DFT results

- Ba4CaMg3 intermetallic [Pmmm, no. 47]: DFT-r2SCAN calcium electric field gradient (Vzz) 1.00 ×10²¹ V/m², asymmetry parameter of the electric field gradient at Ca 0.94, Ca quadrupolar coupling constant CQ (absolute value) 0.982 MHz, position of the highest-frequency peak in the calcium NQR spectrum 0.191 MHz
- PI3 [P63]: r²SCAN+rVV10 phosphorus electric field gradient (Vzz) -6.51 ×10²¹ V/m², asymmetry parameter of the electric field gradient at P 0.00, iodine electric field gradient (Vzz) 89.8 ×10²¹ V/m², asymmetry parameter of the electric field gradient at I 0.09, I quadrupolar coupling constant CQ (absolute value) 1494 MHz, position of the highest-frequency peak in the iodine NQR spectrum 447 MHz
- Ca5Ag12Zn2 intermetallic [C2/m, no. 12]: DFT-r2SCAN zinc electric field gradient (Vzz) 1.35 ×10²¹ V/m², asymmetry parameter of the electric field gradient at Zn 0.54, Zn quadrupolar coupling constant CQ (absolute value) 3.99 MHz, position of the highest-frequency peak in the zinc NQR spectrum 1.14 MHz
- Rb3ErBi2S6 [C2/m]: r²SCAN+rVV10 bismuth electric field gradient (Vzz) -1.05 ×10²¹ V/m², asymmetry parameter of the electric field gradient at Bi 0.10, Bi quadrupolar coupling constant CQ (absolute value) 10.7 MHz, position of the highest-frequency peak in the bismuth NQR spectrum 1.79 MHz
- yttrium gallium germanide (YGa2Ge2) [P-3m1, no. 164]: DFT-r2SCAN germanium electric field gradient (Vzz) -3.83 ×10²¹ V/m², asymmetry parameter of the electric field gradient at Ge 0.00, Ge quadrupolar coupling constant CQ (absolute value) 18.1 MHz, position of the highest-frequency peak in the germanium NQR spectrum 3.02 MHz
- Cu4Sb [I4/m]: DFT-r2SCAN copper electric field gradient (Vzz) 1.80 ×10²¹ V/m², asymmetry parameter of the electric field gradient at Cu 0.60, Cu quadrupolar coupling constant CQ (absolute value) 9.59 MHz, position of the highest-frequency peak in the copper NQR spectrum 5.07 MHz, antimony electric field gradient (Vzz) -3.50 ×10²¹ V/m², asymmetry parameter of the electric field gradient at Sb 0.00
- C10H8Br2CdN2 [Pban, no. 50]: r²SCAN+rVV10 bromine electric field gradient (Vzz) -13.8 ×10²¹ V/m², asymmetry parameter of the electric field gradient at Br 0.13, Br quadrupolar coupling constant CQ (absolute value) 103 MHz, position of the highest-frequency peak in the bromine NQR spectrum 51.7 MHz
- potassium zinc indium fluoride (KZnInF6) [P-31c, no. 163]: DFT-r2SCAN fluorine electric field gradient (Vzz) -6.43 ×10²¹ V/m², asymmetry parameter of the electric field gradient at F 0.92
- Sc3Ni2Al7 intermetallic [R-3m, no. 166]: DFT-r2SCAN nickel electric field gradient (Vzz) 1.10 ×10²¹ V/m², asymmetry parameter of the electric field gradient at Ni 0.00, Ni quadrupolar coupling constant CQ (absolute value) 4.30 MHz, position of the highest-frequency peak in the nickel NQR spectrum 2.15 MHz
- Sc2Ni4Zn5 intermetallic [Fmmm, no. 69]: DFT-r2SCAN scandium electric field gradient (Vzz) 6.74 ×10²¹ V/m², asymmetry parameter of the electric field gradient at Sc 0.09, Sc quadrupolar coupling constant CQ (absolute value) 35.9 MHz, position of the highest-frequency peak in the scandium NQR spectrum 7.68 MHz, nickel electric field gradient (Vzz) 2.34 ×10²¹ V/m², asymmetry parameter of the electric field gradient at Ni 0.10
- lithium copper bromide (LiCu3Br4) [I-42m, no. 121]: DFT-r2SCAN lithium electric field gradient (Vzz) 0.00 ×10²¹ V/m², bromine electric field gradient (Vzz) -9.66 ×10²¹ V/m², asymmetry parameter of the electric field gradient at Br 0.04, Br quadrupolar coupling constant CQ (absolute value) 72.1 MHz, position of the highest-frequency peak in the bromine NQR spectrum 36.0 MHz
- barium chromium fluoride (Ba2CrF6) [Cmce, no. 64]: r²SCAN+U barium electric field gradient (Vzz) 4.79 ×10²¹ V/m², asymmetry parameter of the electric field gradient at Ba 0.61, Ba quadrupolar coupling constant CQ (absolute value) 27.3 MHz, position of the highest-frequency peak in the barium NQR spectrum 14.5 MHz, chromium electric field gradient (Vzz) -2.35 ×10²¹ V/m², asymmetry parameter of the electric field gradient at Cr 0.38